Calculated properties

- PdNiCu$_2$ [R$\bar{3}$m], (10$\bar{1}$0) face, 5.2 Å thin film: HISS (remark: doubtful) work function φ 4.4 eV
- Cs$_2$RbScF$_6$, (110)-oriented film, slab thickness of about 13 Å, surface indexed in the ordered cell: HISS+SOC theoretical E$_g$ 8.3 eV
- Y$_5$InGa$_2$ [Fmmm], Hg$_{In}$, 1-in-4 replacement: MS-B86bl (remark: doubtful: it includes the strain energy of another functional's geometry) energy of substitution 0.0 eV
- IrPt2Al3 [Fmmm], Ge substituting for Al (next to 4 Al, 2 Ir and 6 Pt), 1 in 12: r²SCAN density of electronic states g(E) within roughly 0.4 eV on either side of the Fermi level 0.231 states/eV per atom
- Zr$_3$NbC$_2$N$_2$ [R$\bar{3}$m], (11$\bar{2}$0) face, 8.1 Å thin film: BEEF-vdW (remark: doubtful: it includes the strain energy of another functional's geometry) surface energy σ 2.9 J/m^2
- Sr$_4$ZnIn, (110)-oriented film, thickness ~8 Å, Cd replacing the outermost In atoms: GGA-PBEsol theoretical E$_g$ 0.0 eV
- BeCdZn$_2$S$_4$ [R3m], neutral Zn$_{Be}$, periodic cell with 32 atoms: HSE theoretical widest gap in the density of states around E$_F$ 2.865 eV, theoretical gap between the highest occupied and lowest unoccupied levels 2.865 eV
- AlInB6N6P2 [C2]: r2SCAN+D3(BJ) ΔE$_f$ -0.6 eV per atom
- Fe$_7$Co$_2$ [P$\bar{3}$m1], (10$\bar{1}$0) face, 3.4 Å thin film: HSE (remark: doubtful) work function φ 3.9 eV
- KLaSSe [R3m], (11$\bar{2}$0) face, 4.3 Å thin film: r²SCAN surface energy σ 0.6 J/m^2
- PdCu$_7$ [Fm$\bar{3}$m]: GGA-PBEsol density of electronic states g(E) within roughly 0.4 eV on either side of the Fermi level 0.278 states/eV per atom
- Ti$_2$ZnN [P6$_3$/mmc], Si$_{Zn}$, 25% Si-doped: TM density of electronic states g(E) within roughly 0.4 eV on either side of the Fermi level 0.513 states/eV per atom
- Pd$_2$CuAl$_3$ [P$\bar{3}$m1]: PET-OMat-S (machine-learned potential) K$_0$ 138 GPa
- Ba$_5$Bi$_3$ [P6$_3$/mcm], Pb$_{Bi}$, 1-in-12 replacement: r²SCAN density of electronic states g(E) within roughly 0.4 eV on either side of the Fermi level 0.362 states/eV per atom
- stannic sulfide [I$\bar{4}$2d], (110) face, 6.1 Å thin film: HSE mean NN distance 2.423 angstrom, height difference between the highest and lowest nuclei in the film 3.524 angstrom, separation of the closest pair of atoms 2.373 angstrom
- CdZn5SSe5 [P3m1], In substituting for Zn (site 1 of 5), 1 in 15: HSE (remark: doubtful: it includes the strain energy of another functional's geometry) energy of substitution 1.7 eV